r²SCAN predicts that Ni at the Si position in 4H-SiC (space group P63mc, no. 186) (Si_h site, net magnetic moment 3 μB when the charge is -1 and 2 μB when it is -2) has a ΔQ in the one-dimensional configuration coordinate diagram (-1/-2) of 0.67 amu^½ Å and a largest atom displacement on changing charge state, -1/-2 of 0.07 Å.
DD-r2SCAN predicts that As at the Si position in α-quartz SiO2 (space group P3221, no. 154) (total magnetization (μB): 0 for q = +1, 1 for q = 0) (remark: one charge is never the lowest (negative U)) has a ΔQ in the one-dimensional configuration coordinate diagram (+1/0) of 5.40 amu^½ Å and a largest atom displacement on changing charge state, +1/0 of 0.57 Å.
HSE predicts that a-SiO2/a-InGaZnO4 interface with a nearby oxygen vacancy (at a depth of 2.2 Å in amorphous InGaZnO4 from interface 1, with 1 Ga, 1 In and 1 Zn nearest neighbors) (remark: one site in one model; the glass itself may hold the carrier; a lower structure may be missing; this method missed its lab check; includes rebonding) has a ΔQ = (Σ mi ΔR_i²)^½ between charge states +2 and 0 of 18.1 amu^½ Å.
DD-r2SCAN gives a C-vacancy complex in Ge (total magnetization (μB): 2 for q = -2, 1 for q = -3) (remark: the spin is unsure; less sure for a partly filled level; depends on the cell's size) a ΔQ in the one-dimensional configuration coordinate diagram (-2/-3) of 1.64 amu^½ Å and a largest atom displacement on changing charge state, -2/-3 of 0.07 Å.